Computed values

crystal & symmetry & case & functional & remark & result \\
\hline
gaseous RhCp(C2H4) & - & name: (cyclopentadienyl)(ethylene)rhodium & ωB97M-V without VV10//ωB97X-D3(BJ) & not checked against measurements & mean static electronic polarizability 16.8 Å³ \\
5-layer stack of BN in Ab Bc Ca Ab Ba stacking & - & sites lettered from the bottom, anions in capitals & rev-vdW-DF2 & not checked against measurements & mean electrostatic potential at layer 2's atoms minus layer 1's (from the bottom) 163.0 mV; mean electrostatic potential at layer 3's atoms minus layer 2's (from the bottom) 143.0 mV; mean electrostatic potential at layer 4's atoms minus layer 3's (from the bottom) 137.9 mV; mean electrostatic potential at layer 5's atoms minus layer 4's (from the bottom) -24.3 mV \\
4H-silicon carbide & P6$_{3}$mc & tungsten at the silicon position (WSi), on the quasi-cubic site of Si, net spin 0 μB at charge +2 and 1 μB at charge +1 & r2SCAN meta-GGA & such energies were too low in their lab check & vertical emission energy if radiative (electron capture at charge +2) 1.55 eV; vertical photoionization energy (electron release from charge +1) 2.16 eV; vertical emission energy if radiative (hole capture at charge +1) 0.45 eV; vertical photoionization energy (hole release from charge +2) 1.06 eV \\
transition state of the second step of aqueous silicon–nitrogen bond cleavage by H$_{3}$PO$_{4}$ in the silicon nitride model compound Si(NHSiH$_{3}$)$_{2}$(OH)–NHSiH$_{3}$ & - & 3 further explicit waters, etchant at 1 mol/L, associative path; at this point: H transfer & ωB97M-V/SMD//B3LYP-D4 & - & Si-N Wiberg bond order (bond to the leaving group) 0.62; intrinsic atomic orbital charge on the central Si 1.75 e; intrinsic atomic orbital charge on the leaving N -1.07 e \\
α-aluminium oxide & - & copper at the aluminum position (CuAl), charge -2, Cu relaxed off the site, no free-carrier scattering, 1e20 defects/cm³, averaged over directions & r2SCAN + T-matrix and Boltzmann transport & this method missed its lab check on dopants that give free carriers; may not be converged in the phonon mesh & lattice thermal conductivity at 300 K (with only the defect's mass change) 35.3 W/(m K) \\
Ru(0001), with a quarter layer of O in hcp hollows (2×2) & - & Cl atom (bonded to Ta, and to 2 Ru of the surface) of intact adsorbed TaCl5, coverage 0.99 per nm² & r2SCAN ΔSCF on r2SCAN+rVV10 geometries & its lab check passed, but had no case like this & core-level Cl 2p3/2 binding energy (from the Fermi level, calibrated to one measured line) 198.82 eV \\
interstitial O in amorphous In-Ga-Zn oxide (In:Ga:Zn = 2:1:2) & - & at a site where it rests at charge 0 as a peroxide ion, with O bonded to Ga at 1.98 Å, In at 2.24 Å, and O bonded to Zn at 1.95 Å, Zn at 1.99 Å & HSE06 (relaxed in HSE06) & a learned potential made the glass; not checked against measurements, and a related check on crystals missed; one site in one model; a lower form of another sort isn't counted & effective correlation energy U -1.29 eV \\
two-atom system of uncharged Al and Zr in free space & - & lowest electronic state found, spin-unrestricted & scalar-relativistic r2SCAN & - & expectation value of S² (1.8 Å apart) 0.77; expectation value of S² (2 Å apart) 0.81; expectation value of S² (2.2 Å apart) 8.76; expectation value of S² (2.4 Å apart) 8.76 \\
gas-phase ion-pair formation e⁻ + Te(SiMe3)Cl → Te(SiMe3)⁺ + Cl⁻ + e⁻ & - & - & ωB97M-V//ωB97X-D3(BJ) & not checked against measurements & thermochemical threshold energy at 0 K 6.93 eV \\
wurtzite AlN with Sb on 16.7% of the cation sites & - & stress-free, one quasi-random Al40Sb8N48 cell, lowest unconstrained path found for polarization reversal in 48 formula units & HSE06 on r2SCAN+rVV10 geometries & not checked against measurements; the saddle is unconfirmed & switching barrier 39.9 meV per formula unit \\
L12 Al3Sc & Pm-3m & - & DFT (PBEsol) & not checked against measurements & squared Drude plasma energy 33.3 eV² \\
gaseous Al(allyl)Me2 & - & name: (allyl)dimethylaluminium & binary-encounter-Bethe (BEB) theory on Hartree-Fock orbitals with an ωB97M-V threshold & not checked against measurements & total electron-impact ionization cross section at 70 eV 16.4 Å²; total electron-impact ionization cross section at 100 eV 15.8 Å²; total electron-impact ionization cross section at 200 eV 12.2 Å²; total electron-impact ionization cross section at 500 eV 7.02 Å²; total electron-impact ionization cross section at 1000 eV 4.22 Å² \\
amorphous-phase InGaZnO$_{4}$ & - & In atom (bonded to 5 O; 2.78 Å from the defect) at interstitial H (charge -1; as a hydroxyl; nearest metals Ga at 2.3 Å, In at 2.8 Å, In at 2.9 Å, In at 3.2 Å and In at 3.3 Å) & r2SCAN meta-GGA & such values missed their lab check, which had only other elements; a learned potential made the glass; it may ionize in a larger cell; metals trap two of the electrons, and in HSE06 such forms are almost never as stable as charge +1; the sign means little, as η is near 1 & quadrupole coupling C_Q of ¹¹⁵In 279 MHz; field-gradient asymmetry η 0.92 \\
intermediate of the gas-phase oxidative addition Ru(chd)(CO)2 + HCl → RuH(chd)Cl(CO)2 & - & singlet, with both the old and the new bonds; chd: 1,3-cyclohexadiene & ωB97M-V//ωB97X-D3(BJ) & not checked against measurements & enthalpy at 298 K relative to the separated reactants -32.3 kJ/mol \\
monoclinic HfO2 & P21/c & interstitial C, charge -1, spin 1/2, about C1 symmetry, nucleus: Hf with 7 O at 2.05 to 2.24 Å, 4.79 Å from the atom with the most spin & DD-PBE0 on HSE06 geometries & this charge is never the stable one & net spin on the atom (in its Voronoi cell) 0.004 electrons \\
CCCHCCHO(ads) on Cu(111) & - & - & rev-vdW-DF2 & - & net Bader charge on the adsorbate -1.06 e; work function change on adsorption (one adsorbate per 0.9 nm²) -0.52 eV; highest harmonic wavenumber of the adsorbate 2996 cm-1 \\
H/AlN(000$\bar{1}$) & - & reaction In(CH3)3(g) + H* → In(CH3)2* + CH4(g) (exchange with a surface group; the molecule's C atom bonds to the surface group's H atom, and the rest of the molecule stays on the surface) at a surface N atom, H on three top atoms in four, 1.00 nm² cell & transition-state theory on rev-vdW-DF2//r2SCAN+rVV10 & not checked against measurements & log10 of the rate of crossing the barrier in s⁻¹ (from the gas at 1 Torr, per free site, 1100 °C) 1.3; log10 of the rate of crossing the barrier in s⁻¹ (from the gas at 1 Torr, per free site, 1350 °C) 1.3; log10 of the rate of crossing the barrier in s⁻¹ (from the gas at 1 Torr, per free site, 1600 °C) 1.2; log10 of the rate constant of crossing the barrier in s⁻¹ (from the adsorbed state, 1100 °C) 9.7; log10 of the rate constant of crossing the barrier in s⁻¹ (from the adsorbed state, 1350 °C) 10.3; log10 of the rate constant of crossing the barrier in s⁻¹ (from the adsorbed state, 1600 °C) 10.8 \\
two-atom system of uncharged Zr and In in free space & - & lowest electronic state found & scalar-relativistic r2SCAN & - & highest occupied orbital energy (0.7 Å apart) -3.63 eV; highest occupied orbital energy (0.8 Å apart) -3.50 eV; highest occupied orbital energy (0.9 Å apart) -3.49 eV; highest occupied orbital energy (1 Å apart) -3.48 eV; highest occupied orbital energy (1.1 Å apart) -3.44 eV; highest occupied orbital energy (1.2 Å apart) -3.94 eV \\
anatase TiO2 with 2 Sc for Ti and 2 Cl for O in 8 formula units & - & lowest arrangement found, stress-free, space group P1, the ideal anatase cell's axes a ≤ b & PBEsol on r2SCAN+rVV10 geometries & not checked against measurements & mean Born effective charge of Ti along a 5.64 e; mean Born effective charge of Ti along b 6.02 e; mean Born effective charge of Ti along c 4.05 e; mean Born effective charge of Sc along a 4.22 e; mean Born effective charge of Sc along b 4.60 e; mean Born effective charge of Sc along c 3.29 e \\
two-atom system of uncharged Rb and Nb in free space & - & lowest electronic state found, relative to the separate atoms & scalar-relativistic CCSD(T) & not checked against measurements & interaction energy (1.5 Å apart) 27.50 eV; interaction energy (1.6 Å apart) 18.50 eV; interaction energy (1.8 Å apart) 8.183 eV; interaction energy (2 Å apart) 3.481 eV \\
MoOCl3 adsorbed on Mo(110) precovered with 23.2 B per nm² & - & 1.12 nm² cell & rev-vdW-DF2 & - & shortest bond from adsorbate Mo to surface B 2.17 Å; shortest bond from adsorbate Mo to surface Mo 3.17 Å; shortest bond from adsorbate Cl to surface B 1.90 Å; shortest bond from adsorbate O to surface B 1.49 Å; longest Mo-Cl bond length within the adsorbate 2.52 Å; Mo-O bond length within the adsorbate 2.09 Å \\
isolated slab with 6 metal-atom layers built from bulk P21/c ZrO$_{2}$ in the ($\bar{1}$11) orientation & - & bare, doped with 2 Al for Zr and 1 O vacancy per 44 Å² cell, dopants in the second cation layer & r2SCAN+rVV10 & not checked against measurements; the k-mesh can miss a band edge & ionisation energy (face near the dopants) 6.64 eV; ionisation energy (far face) 6.85 eV; electron affinity (face near the dopants) 2.60 eV; electron affinity (far face) 2.81 eV; theoretical band gap (counting any surface states) 4.0 eV \\
electron-impact cracking of CHFBr$_{2}$ gas to CFBr$_{2}$⁺ + H + 2e⁻ & - & - & ωB97M-V//ωB97X-D3(BJ) & - & thermochemical threshold energy at 0 K 12.04 eV \\
aqueous cleavage of the Si-O bond of Si(OSi(OH)3)(OH)2-OSi(OH)3 (a cluster model of SiO2) by HF with H3O⁺ & - & 3 further explicit waters, etchant at 1 mol/L, its parts already together, associative path & r2SCAN-D4/SMD//B3LYP-D4 & this method missed its lab check; the change with temperature is unreliable & log10 of the Eyring rate per bond in s⁻¹ (80 °C, 1 mol/L of preassociated etchant) 4.0 \\
w-AlN:Y with Y at 25% of cation sites & - & stress-free, one quasi-random Al36Y12N48 cell & DFT-LDA & - & longitudinal sound speed along c at open circuit 8.51 km/s \\
ferroelectric LN & R3c & ruthenium at the lithium position (RuLi), with the pure elements as reservoirs & r2SCAN with HSE06 band edges & not checked against measurements & formation energy with Fermi level in mid gap 2.48 eV; most stable charge with Fermi level in mid gap 3 e \\
a-SiO$_{2}$ (4.1 OH/nm²) & - & RuO4 adsorbed on a full inhibitor layer of 1,2,4-triazole (bound by triazole + OH* → C2H2N3* + H2O; 3.4 per nm²), 1.45 nm² cell & rev-vdW-DF2//r2SCAN+rVV10 & not checked against measurements; one patch of a glass that a learned potential made; the slab has a lower form & molecular adsorption energy (negative if bound) -0.37 eV \\
HfCp(NMe2)3 adsorbed on Ge(100)-(2×1), with one Cl on each dimer atom & - & coverage 0.78 per nm², intact & r2SCAN+rVV10 & the gap nearly closes, so it's sensitive to the cell and method; at best metastable, as a reacted form is lower in r2SCAN+rVV10 & net Bader charge on the adsorbate 0.14 e; vacuum level shift on adsorption -0.55 eV \\
bare NiAl (110) substrate & - & surface Al atom (bonded to 6 Ni and 4 Al, and to Cl of the adsorbate; 0.1 Å above the adsorbate-free surface's top heavy atom; one of 3 alike) beside reacted GeCl4 (split into Cl3Ge (on Al and Ni) and Cl (on Al and Ni)), coverage 1.08 per nm² & r2SCAN ΔSCF on r2SCAN+rVV10 geometries & its lab check passed, but had no case like this; other products may be lower & core-level Al 2p3/2 binding-energy shift (relative to the substrate's own line) 0.40 eV; initial-state part of the Al 2p3/2 shift (relative to the substrate's own line) 0.62 eV; final-state (screening) part of the Al 2p3/2 shift (relative to the substrate's own line) -0.22 eV \\
the Al adatom on Al/Rh-terminated CsCl-type RhAl(211) & - & ideal cut & DFT (PBEsol) & not checked against measurements; this ideal face wouldn't be stable in equilibrium & effective formation energy (against the bulk, stoichiometric crystal at 300 °C) 0.09 eV \\
(111) surface of rhodium carrying 4.0 Cl per nm² on the terrace & - & etch step *RhCl2 + *Cl → RhCl3(g) (the Rh is an adatom, and takes Cl from the terrace), 0.99 nm² cell & transition-state theory on r2SCAN+rVV10 & not checked against measurements; a higher saddle may lie on the way; its electronic state is in doubt; r2SCAN+rVV10's magnetism here may be an artefact; the products lie above the transition state & log10 of the rate constant of crossing the barrier in s⁻¹ (25 °C) 7.4; log10 of the rate constant of crossing the barrier in s⁻¹ (250 °C) 9.6; log10 of the rate constant of crossing the barrier in s⁻¹ (600 °C) 10.8 \\
Ta(CH$_{3}$O)N(a) → Ta(CH$_{3}$O)(a) + N(a) step on an ε-TaN(10$\bar{1}$1) slab terminated by N & - & - & r2SCAN+rVV10//rev-vdW-DF2 & this method puts whole depositions too far uphill & reaction energy (each species adsorbed separately) 0.97 eV \\